Crystal & Functional & Remark & Result \\
\hline
Xe (100)/Ba$_{3}$P$_{4}$ (010) junction, lattice match 3 & r2SCAN+rVV10 with HSE06 band edges & - & valence offset (film less substrate) -4.83 eV; conduction offset (film less substrate) 1.07 eV \\
NaCl (100)/Bi$_{2}$O$_{3}$ (10$\bar{1}$) junction & r2SCAN+rVV10 with HSE06 band edges & - & valence offset (film less substrate) -2.21 eV; conduction offset (film less substrate) 1.42 eV \\
TiN (100) grown on B$_{6}$P (10$\bar{1}$1) & r2SCAN+rVV10 & this method failed a lab check: work of separation & work of separation 1.77 J/m² \\
ZrNI on Mo0.25W0.75Se2 & r2SCAN+rVV10 with HSE06 band edges & this method failed a lab check: barrier for holes & hole barrier from the lower sheet into the upper 0.0570 eV \\
corundum-type Ga$_{2}$O$_{3}$ (0001)/Ag (111) interface & r2SCAN+rVV10 with HSE06 band edges & - & electron barrier 2.14 eV \\
PbI$_{2}$ (0001) [4H polytype] grown on WSe$_{2}$ (0001) & r2SCAN+rVV10 & - & work of separation 0.231 J/m²; shortest distance across 3.75 Å; interface dipole -0.0266 eV \\
Al (100) grown on KAuO$_{2}$ (010) & r2SCAN+rVV10 & this method failed a lab check: work of separation & work of separation 0.218 J/m² \\
I4/mmm SnF4(001) on P-4m2 Ga2AsP(001) [zincblende (100)] & r2SCAN+rVV10 with HSE06 band edges & - & valence offset (film less substrate) -6.07 eV; conduction offset (film less substrate) -2.29 eV \\
AgI (110) grown on Si (100), lattice match 2 & r2SCAN+rVV10 & - & work of separation 0.891 J/m²; shortest distance across 2.38 Å; interface dipole -0.164 eV \\
Fm-3m Al(100) on P4/nmm LaOF(001), fit 3 & r2SCAN+rVV10 & - & shortest distance across 1.86 Å; interface dipole 1.04 eV \\
vertical MgBr$_{2}$/PtS$_{2}$ heterostructure of monolayers & r2SCAN+rVV10 with HSE06 band edges & this method failed a lab check: barrier for holes & hole barrier from the lower sheet into the upper 1.16 eV \\
XeF$_{2}$ (211) grown on trigonal SiO$_{2}$ (01$\bar{1}$1), lattice match 2 & r2SCAN+rVV10 & - & shortest distance across 1.58 Å \\